DFT results

compound; space group; case; method; average surface energy [J/m^2]; mean direction-averaged surface stress (tensile positive) [N/m]
tetragonal La2Rh3IrGe4; P-4m2, #115; (001) facet, half a layer of La termination above Ge; DFT (r2SCAN); 1.24; 0.8
L12 MnPt3; -; (100) facet, MnPt termination above 2 Pt and, on the other side, 2 Pt termination above MnPt; DFT (r2SCAN); 2.15; 2.3
cubic TmRh3B; Pm-3m, #221; (111) facet, TmRh3 termination above B and, on the other side, B termination above TmRh3; DFT (r2SCAN); 2.29; 1.7
orthorhombic trichromium dicarbide; Cmcm, #63; (001) facet, CrC termination above Cr and, on the other side, Cr termination above C; DFT (r2SCAN); 2.18; 0.7
orthorhombic V4SiC2; Cmcm, #63; (001) facet, VSi termination above V and, on the other side, V termination above C; DFT (r2SCAN); 2.61; 3.2
L21 Co2VAl; -; (111) facet, half a layer of Co termination above Al and, on the other side, half a layer of Co termination above V; DFT (r2SCAN); 3.08; 2.1
trigonal La2Au4SnBi; P-3m1, #164; (0001) facet, Bi termination above Au and, on the other side, Au termination above La; DFT (r2SCAN); 0.89; 1.4
AlTi3N4; Pm-3m; (100) surface, ending in AlTiN2 over Ti2N2 and, on the other side, ending in Ti2N2 over AlTiN2; DFT (r2SCAN); 1.39; 4.3